Simulation summary

PbTi₈Ge₃ (space group No. 44), at 2.5 GPa by r2SCAN (remark: without LO-TO splitting) -> highest-frequency Γ mode without LO–TO splitting 319 cm-1
Pd2CuSn4 (space group R-3m), -0.8% biaxial strain in the (10-10) plane by HSE06 -> DOS within ~0.2 eV of E_F 0.294 states/eV per atom, strain energy 1.006 meV atom⁻¹, mean biaxial stress (tension positive) -0.974 GPa
NbTaSnO₆ (space group No. 8), -1% biaxial strain in the (001) plane by SevenNet-l3i5 (machine-learned potential) -> lowest optical phonon frequency at Γ (imaginary shown as negative) -63.76 cm-1
Li₄AgNBr₂ (space group No. 166), on the lattice of NaLi4NBr2 by PBEsol (remark: without LO-TO splitting) -> highest-frequency Γ mode without LO–TO splitting 637 cm-1